{"compound": "Y3C2Br", "space_group": "P-3m1", "system": "-1.5% biaxial strain in the (0001) plane", "method": "DFT-LDA", "volume [Å³/atom]": 18.1}
{"compound": "Zr₂Co₃Pd₃", "space_group": "P6₃/mmc", "method": "GGA-PBE", "net magnetic moment μ [μB per atom]": 0.31}
{"compound": "SiS2-type BeI₂", "system": "uniaxially strained by +0.8% along [001]", "method": "PBE+D3(BJ)", "maximum first-shell I–neighbour separation r_max [angstrom]": 2.420, "mean transverse normal strain [%]": -0.144}
{"compound": "MnFe₃Pd₄", "space_group": "I4/mmm", "method": "PET-OMat-S (machine-learned potential)", "c44 [GPa]": 87.57, "Hill-averaged Poisson ratio": 0.321, "longitudinal wave speed c_L in a polycrystal [km s⁻¹]": 4.905, "polycrystalline transverse sound velocity [km s⁻¹]": 2.517, "Debye temperature from elastic wave velocities [K]": 347.4}